AlRu (space group #221), tungsten impurity atoms dissolved, chemical-potential range limited by precipitation of the pure elements or by vacancies forming spontaneously, without other compounds as competing phases
functional: optB86b-vdW on r2SCAN geometries
remark: the same calculation in r2SCAN missed its lab check; this route is in doubt
activation energy for Ru-vacancy-mediated diffusion at equilibrium under Ru-rich conditions, referenced to the most stable site: 5.92 eV
equilibrium activation energy for diffusion by the Al vacancy mechanism, relative to its most stable site (Ru-rich limit): 6.81 eV
equilibrium activation energy for diffusion by the Ru vacancy mechanism, relative to its most stable site (Al-rich limit): 2.35 eV
activation energy for Al-vacancy-mediated diffusion at equilibrium under Al-rich conditions, referenced to the most stable site: 8.27 eV